| Formula | Space group | Case | Method | Remark | Result |
|---|---|---|---|---|---|
| SnAgPd₄ | C2/m | (100) slab, 8.4 Å film | HSE06 | - | calculated band gap 0.00 eV |
| Sn₂Al₃CoY₃ | P-62m | (10-10) slab, 6.2 Å film | r²SCAN | - | surface energy 1.10 J/m2 |
| Mg3Zn8Ga | Cm | neutral Zn vacancy (site 4 of 6), 36-atom cell, from the pure elements | r2SCAN+D3(BJ)-ATM | - | formation energy 0.37 eV |
| HfRhNi2 | P4/mmm | Co substituting for Rh, 1 in 8 | N12 | doubtful: it includes the strain energy of another functional's geometry | substitution energy 0.77 eV |
| CoRu₄ | - | (0001) thin film, about 11 Å thick ({111} on the underlying cubic axes) | LDA | - | density of states within about 0.2 eV of the Fermi level 1.408 states/eV per atom; spin polarisation near the Fermi level -1.39 %; largest spin moment on one atom 0.775 μB |
| CdHgSe2 | P1 | Au substituting for Hg (site 1 of 2), 1 in 8 | PET-OMat-S+D3(BJ) (machine-learned potential) | - | substitution energy 1.01 eV |
| InFe₂Nb | Fm-3m | (110) slab, 8.6 Å film | HISS | - | largest spin moment on one atom 3.286 μB |
| alpha-gallium oxide | R-3c | (0001) slab, 4.5 Å film | HSE06@PBE | - | ionization potential 7.33 eV |